clean tungsten (110) surface, MoF6 adsorbed on a full inhibitor layer of pyridine (bound by pyridine → C5H4N* + ½ H2; 4.7 per nm²), less one molecule per cell,, 1.48 nm² cell, gas at 10 Pa | transition-state theory on rev-vdW-DF2//r²SCAN+rVV10 (remark: not checked against measurements; it binds more strongly between the inhibitors; the adsorbed precursor is ionized, so this holds only at about one per cell; with estimated vibrations) | log10 of the equilibrium fractional coverage by the intact molecule, ignoring reactions (400 °C): 0.0
bare Ru(0001), MoF6 adsorbed, 1.01 nm² cell, gas at 10 Pa | transition-state theory on optB88-vdW//r²SCAN+rVV10 (remark: not checked against measurements) | log10 of the equilibrium fractional coverage by the intact molecule, ignoring reactions (250 °C): 0.0
amorphous HfO2 with 6.7 OH per nm², butanal adsorbed, 1.19 nm² cell, gas at 10 Pa | transition-state theory on rev-vdW-DF2//r²SCAN+rVV10 (remark: not checked against measurements; one patch of a glass that a learned potential made) | log10 of the equilibrium fractional coverage by the intact molecule, ignoring reactions (250 °C): -4.7
bare TiN(100), MoF6 adsorbed on a full inhibitor layer of pyridine (bound by pyridine → C5H4N* + ½ H2; 4.5 per nm²), 1.78 nm² cell, gas at 10 Pa | transition-state theory on r²SCAN+rVV10 (remark: not checked against measurements; each molecule is taken to wait as the bound ion; its electronic state is in doubt; the adsorbed precursor is ionized, so this holds only at about one per cell; with estimated vibrations) | log10 of the equilibrium fractional coverage by the intact molecule, ignoring reactions (400 °C): 0.0
Si(100)-(2×1) with two Cl per dimer, one on each dimer atom, GeH4 adsorbed, 1.18 nm² cell, gas at 10 Pa | transition-state theory on optB88-vdW//r²SCAN+rVV10 (remark: not checked against measurements) | log10 of the equilibrium fractional coverage by the intact molecule, ignoring reactions (250 °C): -8.0
methylated amorphous SiO2 with 2.8 Si-CH3/nm² and 1.4 OH/nm² (model of SiOCH), CF3C2H4SH adsorbed, 1.45 nm² cell, gas at 10 Pa | transition-state theory on r²SCAN+rVV10 (remark: not checked against measurements; one patch of a glass that a learned potential made; the slab may have a lower form) | log10 of the equilibrium fractional coverage by the intact molecule, ignoring reactions (250 °C): -7.0
non-crystalline Al2O3 with 7.2 surface OH groups per square nanometer, MoO2Cl2 adsorbed on a full inhibitor layer of butyl(dimethylamino)dimethylsilane (bound by SiMe2(nBu)(NMe2) + H* → SiC6H15* + C2H7N; 2.7 per nm²), 1.11 nm² cell, gas at 10 Pa | transition-state theory on optB88-vdW//r²SCAN+rVV10 (remark: not checked against measurements; one patch of a glass that a learned potential made; the slab has a lower form; with estimated vibrations) | log10 of the equilibrium fractional coverage by the intact molecule, ignoring reactions (400 °C): -9.1
NH2/NH-terminated amorphous Si3N4 (4.3 NH2/nm², 4.3 NH/nm²), tricarbonyl(trimethylenemethane)ruthenium adsorbed on a full inhibitor layer of acetic acid (bound by AcOH + NH2* → C2H3O2* + NH3; 4.3 per nm²), 1.16 nm² cell, gas at 10 Pa | transition-state theory on HSE06-D3(BJ)//r²SCAN+rVV10 (remark: not checked against measurements; one patch of a glass that a learned potential made; the slab has a lower form; with estimated vibrations) | log10 of the equilibrium fractional coverage by the intact molecule, ignoring reactions (250 °C): -8.0